Calculated properties

At the MS0 level, monoclinic SrLi2GeS2Se2 (C2, no. 5) (+2% biaxial strain in the (001) plane, other dimensions held) shows a ΔE vs. the undeformed cell of 5.265 meV per atom and an avg. in-plane stress (+ = tension) of 1.942 GPa.
According to DFT (PBEsol), triclinic HgGaAlS3Se (P1, no. 1) (-2% biaxial strain in the (010) plane) has a ΔE vs. the undeformed cell of 4.529 meV per atom and an avg. in-plane stress (+ = tension) of -1.602 GPa.
According to DFT (PBEsol), rhombohedral ordered Mg0.5Hg0.5O (R-3m, no. 166) (+2% uniaxial strain along [1-100], other dimensions held) has a ΔE vs. the undeformed cell of 2.005 meV per atom and a uniaxial stress (tension positive) of 2.736 GPa.
At the DFT (PBEsol) level, GaAl2As3 (I-4m2) (+2.4% biaxial strain in the (110) plane, other dimensions held) shows a ΔE vs. the undeformed cell of 12.24 meV per atom and an avg. in-plane stress (+ = tension) of 3.475 GPa.
According to GFN1-xTB (tight binding), tetragonal platinum(II) sulfide (P4_2/m, no. 84) (-0.75% biaxial strain in the (001) plane) has a ΔE vs. the undeformed cell of 0.871 meV per atom and an avg. in-plane stress (+ = tension) of -1.047 GPa.
At the PET-OMat-S+D3(BJ) (machine-learned potential) level, orthorhombic ordered AlP0.5Sb0.5 (Pmc2_1, no. 26) (+0.5% biaxial strain in the (001) plane) shows a ΔE vs. the undeformed cell of 0.571 meV per atom and an avg. in-plane stress (+ = tension) of 0.744 GPa.
At the SCAN+rVV10 level, rhombohedral CsClF6 (R-3m, no. 166) (+2% uniaxial strain along [11-20]) shows a ΔE vs. the undeformed cell of 0.067 meV per atom and a uniaxial stress (tension positive) of 0.298 GPa.
According to DFT (r2SCAN), rhombohedral ordered Al0.5Ga0.5N (R3m, no. 160) (+1.6% biaxial strain in the (0001) plane) has a ΔE vs. the undeformed cell of 8.291 meV per atom and an avg. in-plane stress (+ = tension) of 7.413 GPa.
According to Stillinger-Weber (force field), cadmoselite (cadmium selenide) (-1.5% biaxial strain in the (0001) plane, other dimensions held) has a ΔE vs. the undeformed cell of 5.241 meV per atom and an avg. in-plane stress (+ = tension) of -2.074 GPa.
According to PET-OMAD-S (machine-learned potential), wurtzite gallium phosphide (P6_3mc, no. 186) (+1.5% biaxial strain in the (11-20) plane, other dimensions held) has a ΔE vs. the undeformed cell of 5.287 meV per atom and an avg. in-plane stress (+ = tension) of 2.704 GPa.
According to rigid-ion Morse (force field), orthorhombic ordered Mg0.25Zn0.75O (Cmmm, no. 65) (-3.6% uniaxial strain along [100]) has a ΔE vs. the undeformed cell of 11.38 meV per atom and a uniaxial stress (tension positive) of -11.34 GPa.
At the MACE-MPA-0 (machine-learned potential) level, orthorhombic tridymite (silica) (C222_1, no. 20) (-3% uniaxial strain along [001]) shows a ΔE vs. the undeformed cell of 2.880 meV per atom and a uniaxial stress (tension positive) of -1.961 GPa.
According to GFN1-xTB (tight binding), orthorhombic ordered Sn0.25Si0.25Ge0.5 (Pmm2, no. 25) (-0.8% uniaxial strain along [100]) has a ΔE vs. the undeformed cell of 0.401 meV per atom and a uniaxial stress (tension positive) of -0.608 GPa.
According to SevenNet-l3i5 (machine-learned potential), Mg2SiO4 (P-3m1) (-1.2% uniaxial strain along [1-100]) has a ΔE vs. the undeformed cell of 0.620 meV per atom and a uniaxial stress (tension positive) of -1.559 GPa.
According to PET-OMAD-S (machine-learned potential), Ga2Te5 (I4/m) (+2.4% uniaxial strain along [001], other dimensions held) has a ΔE vs. the undeformed cell of 3.562 meV per atom and a uniaxial stress (tension positive) of 1.566 GPa.
According to SevenNet-l3i5+D3(BJ) (machine-learned potential), 1T-platinum disulfide (P-3m1, no. 164) (-1.5% biaxial strain in the (10-10) plane) has a ΔE vs. the undeformed cell of 3.006 meV per atom and an avg. in-plane stress (+ = tension) of -1.853 GPa.
At the MS0 level, rhombohedral ordered In0.25Ga0.75P0.75As0.25 (R3m, no. 160) (-0.5% biaxial strain in the (0001) plane) (remark: doubtful: the differences between the cells may be largely numerical noise or rounding) shows a ΔE vs. the undeformed cell of -0.800 meV per atom.
At the PET-OMAD-S (machine-learned potential) level, zinc-blende GaN (F-43m) (+2.4% biaxial strain in the (110) plane, other dimensions held) shows a ΔE vs. the undeformed cell of 17.06 meV per atom and an avg. in-plane stress (+ = tension) of 9.480 GPa.
At the DFT (PBEsol) level, tetragonal ordered In0.5Al0.5P0.75As0.25 (P-4m2, no. 115) (+1.5% uniaxial strain along [110]) shows a ΔE vs. the undeformed cell of 1.124 meV per atom and a uniaxial stress (tension positive) of 1.047 GPa.
At the hybrid DFT (HSE06) level, tetragonal Hf4PtPd (P4/mmm, no. 123) (+2.4% uniaxial strain along [001]) (remark: doubtful) shows a ΔE vs. the undeformed cell of 3.111 meV per atom.
At the rev-vdW-DF2 level, 2H-tungsten disulfide (+3.6% shear strain between [0001] and [11-20]) shows a ΔE vs. the undeformed cell of 1.202 meV per atom and a shear stress component of 0.565 GPa.
According to SevenNet-0 (machine-learned potential), NbAsS (Immm) (-3% uniaxial strain along [001]) has a ΔE vs. the undeformed cell of 4.602 meV per atom and a uniaxial stress (tension positive) of -2.864 GPa.
At the DFT (PBEsol) level, rhombohedral ordered Mg0.2Hg0.8S0.8Se0.2 (R3m, no. 160) (-1.6% biaxial strain in the (0001) plane) shows a ΔE vs. the undeformed cell of 3.815 meV per atom and an avg. in-plane stress (+ = tension) of -1.491 GPa.
At the mBEEF level, half-Heusler TiPtGe (F-43m, no. 216) (+1.5% uniaxial strain along [110]) shows a ΔE vs. the undeformed cell of 1.677 meV per atom and a uniaxial stress (tension positive) of 2.342 GPa.